Computed values

Task: estimate the DFT-r2SCAN result for Ca2PtGe2 [C2/m].
Answer: mean interband ε″ (800–2500 nm) 16

Task: estimate the DFT-r2SCAN result for Ti4C2AsSe [P-6m2, #187].
Answer: mean interband ε″ (800–2500 nm) 31

Task: estimate the DFT-r2SCAN result for Zr3Ru2Ga4 [C2/m].
Answer: mean interband ε″ (800–2500 nm) 35

Task: estimate the DFT-r2SCAN result for D023-vanadium trialuminide.
Answer: mean interband ε″ (800–2500 nm) 31

Task: estimate the r²SCAN+rVV10 result for Nb3InBi5 [P6/mmm].
Answer: mean interband ε″ (800–2500 nm) 30

Task: estimate the DFT-r2SCAN result for calcium platinum silicide (Ca3Pt2Si4) [C2/m, #12].
Answer: mean interband ε″ (800–2500 nm) 18

Task: estimate the DFT-r2SCAN result for intermetallic CaSc3Zn4 [P4/mmm, #123].
Answer: mean interband ε″ (800–2500 nm) 20

Q: What does DFT-r2SCAN give for Zr2GaSn [P21/m]?
A: The mean interband ε″ (800–2500 nm) is 24.

Task: estimate the DFT-r2SCAN result for HoRu2SiC [Cmcm, #63].
Answer: mean interband ε″ (800–2500 nm) 30

Q: What does DFT-r2SCAN give for intermetallic Hf2TiFe3 [P4/mmm, #123]?
A: The mean interband ε″ (800–2500 nm) is 26.

Task: estimate the DFT-r2SCAN result for lanthanum yttrium aluminum oxide (LaY2AlO) [P4/mmm, #123].
Answer: mean interband ε″ (800–2500 nm) 19

Q: What does DFT-r2SCAN give for yttrium silver silicide (YAg2Si2) [I4/mmm, #139]?
A: The mean interband ε″ (800–2500 nm) is 27.

Q: What does DFT-r2SCAN give for Ta5Ru6Sn [P2/m]?
A: The mean interband ε″ (800–2500 nm) is 27.

Task: estimate the DFT-r2SCAN result for intermetallic Au3InAl [P21/m, #11].
Answer: mean interband ε″ (800–2500 nm) 60

Q: What does DFT-r2SCAN give for Y4AuC2Sb [P-6m2, #187]?
A: The mean interband ε″ (800–2500 nm) is 15.

Q: What does DFT-r2SCAN give for intermetallic TiNbAl6 [P4/mmm, #123]?
A: The mean interband ε″ (800–2500 nm) is 20.